{"compound": "sodium manganese tin oxide Na2MnSnO4", "space_group": "P2/m", "method": "r2SCAN+U", "largest atomic moment [μB]": 4.26, "magnetisation [T]": 0.00, "lead of parallel spins over the best other order [meV per magnetic atom]": -5}